crystal	space group	case	method	remark	result
RuAl	Pm-3m, cubic	S in an interstitial position (S_{i}), lowest-energy site, S coordinated by 2 Al and 4 Ru, S from H2S with H2 as by-product	DFT (r2SCAN)	not checked against measurements	solution energy without ZPE correction 3.01 eV; ZPE-corrected solution energy 2.95 eV
Al3Sc	Pm-3m	Mn on Sc's site	optB86b-vdW on r2SCAN geometries	not checked against measurements	solution energy of Mn relative to bulk Mn and bulk Sc 2.09 eV
an extra Al atom in amorphous GeO2	-	charge +1, Fermi level at mid-gap, mean over cells' lowest sites	DFT (r2SCAN)	not checked against measurements; a learned potential made the glass	solution energy relative to bulk Al -4.33 eV; E_sol (ref. free Al atom) -7.92 eV
NiSi	Pnma, orthorhombic	Mo substituting for Si (Mo_{Si}), rich conditions defined by equilibrium with the elemental solids or by vacancy formation energies falling to zero, other intermetallic or compound phases disregarded	optB86b-vdW on r2SCAN geometries	not checked against measurements	defect formation energy of dissolved Mo, Ni-rich chemical potentials, bulk Mo reference 1.82 eV; defect formation energy of dissolved Mo, Si-rich chemical potentials, bulk Mo reference 2.80 eV
Zr	P63/mmc, hexagonal	substitutional Ti dopant (Ti_{Zr})	PBEsol on r2SCAN geometries	not checked against measurements	solution energy of Ti relative to bulk Ti 0.19 eV
TiSi2	Fddd	Hf on Ti's site, rich limits set by the pure elements or spontaneous vacancies, ignoring other compounds	optB86b-vdW on r2SCAN geometries	not checked against measurements	defect formation energy of dissolved Hf, Ti-rich chemical potentials, bulk Hf reference 0.35 eV; defect formation energy of dissolved Hf, Si-rich chemical potentials, bulk Hf reference -1.30 eV
densified amorphous SiO2	-	one N2 molecule, at one cell's lowest site, centred 2.97 Å from the nearest atom of the undisturbed glass, closest contact N to O 2.97 Å	PBE0-D3(BJ) on r2SCAN+rVV10 geometries	not checked against measurements; the glass is a bond-switching model	incorporation energy relative to the isolated gas species (negative if bound) -0.24 eV
additional cobalt atom in the amorphous HfO2 matrix	-	charge state q = 0, lowest-energy site per supercell, averaged over supercells	r2SCAN+rVV10 on r2SCAN geometries	not checked against measurements; a learned potential made the glass; the glass settled further in some cells	solution energy relative to bulk Co 2.02 eV; E_sol (ref. free Co atom) -2.87 eV
extra lanthanum atom in fluorosilicate glass (SiOF) with F content of 7%	-	charge state +2, E_F at midgap, averaged over the lowest-energy site of each cell	PBEsol on r2SCAN geometries	not checked against measurements; the glass is a bond-switching model	solution energy relative to bulk La 0.13 eV; E_sol (ref. free La atom) -4.61 eV
TaB2	P6/mmm, hexagonal	Cu substituting for Ta (Cu_{Ta})	RPBE on r2SCAN geometries	not checked against measurements	solution energy of Cu relative to bulk Cu and bulk Ta 2.01 eV
MoSi2	I4/mmm, tetragonal	Au substituting for Si (Au_{Si})	RPBE on r2SCAN geometries	not checked against measurements; may not be converged with the cell's size	solution energy of Au relative to bulk Au and bulk Si 2.60 eV
excess Ru atom in borophosphosilicate glass with B/Si = 3/14 and P/Si = 2/14	-	charge state q = 0, lowest-energy site per supercell, averaged over supercells	DD-PBE0 on r2SCAN geometries	not checked against measurements; the glass is a bond-switching model	E_sol (ref. free Ru atom) -1.07 eV